DFT results

K2CuVTe4 (space group Fddd), neutral Cu vacancy | r2SCAN+rVV10 | total magnetic moment change ΔM upon vacancy formation 0.00 μB
Ti4N3 (space group I4132) | r2SCAN | net magnetic moment μ 0.00 μB/atom
ScFeP (space group #62), compare: mixture | RPBE against the same mixture relaxed again | RPBE energy relative to the mixture of competing phases -5 meV atom⁻¹
BiGaO3 (space group Pcca), (010) surface | r2SCAN | surface formation energy 0.59 J m⁻²